DFT results

Si(100)-(2×1):H (one H on each dimer atom) after adsorbing 5.1 HF per nm², reaction HF(g) → HF(surface, split or whole), A = 1.18 nm² per surface cell
functional: HSE06//r2SCAN+rVV10
remark: r2SCAN+rVV10 missed its lab check on metals; a rebuilt layer, which a real surface needn't reach
integral reaction energy at this coverage, averaged from zero coverage: -1.16 eV
mean ΔE_rxn from 3.4 nm⁻² up to this coverage: -1.26 eV

initially bare monoclinic HfO2(-111), after adsorbing 3.1 HF per nm², reaction HF(g) → HF(surface, split or whole), 1.31 nm² cell
functional: rev-vdW-DF2//r2SCAN+rVV10
remark: not checked against measurements; a rebuilt layer, which a real surface needn't reach
integral reaction energy at this coverage, averaged from zero coverage: -1.84 eV
mean ΔE_rxn from 1.5 nm⁻² up to this coverage: -1.75 eV

β-Si3N4(0001) with 6.0 OH and 6.0 NH per nm², after replacing 6.0 OH per nm² by Cl, reaction OH(surface) + HCl(g) → Cl(surface) + H2O(g), 1.50 nm² cell
functional: r2SCAN+rVV10
remark: not checked against measurements; the starting surface has a lower form
integral reaction energy at this coverage, averaged from zero coverage: 0.26 eV
mean ΔE_rxn from 4.0 nm⁻² up to this coverage: 0.26 eV

initially bare Cu(111), after adsorbing 9.1 N per nm², reaction 1/2 N2(g) → N(surface), 0.66 nm² cell
functional: rev-vdW-DF2//r2SCAN+rVV10
remark: r2SCAN+rVV10 missed its lab check; a rebuilt layer, which a real surface needn't reach
integral reaction energy at this coverage, averaged from zero coverage: 0.94 eV
mean ΔE_rxn from 6.1 nm⁻² up to this coverage: 0.42 eV